With CCSD(T)//ωB97X-D3(BJ), we obtain for dissociative electron attachment to gas-phase CoI₃ yielding I⁻ and CoI₂ (remark: not checked against measurements; some of this molecule's thresholds have a large triples correction) a thermochemical threshold E_th(0 K) of -2.02 eV.